Calculated properties

According to DFT-r2SCAN, Al_Si in ruthenium monosilicide (space group Pm-3m, no. 221) (remark: not checked against measurements) has a formation energy relative to the most stable Al site in the extreme Ru-rich limit, where a native defect has zero formation energy of 0.00 eV, a formation energy relative to the most stable Al site in the extreme Si-rich limit, where a native defect has zero formation energy of 0.00 eV and a relative formation energy of Al (most stable site = 0) at chemical potentials midway between the two limits of 0.00 eV.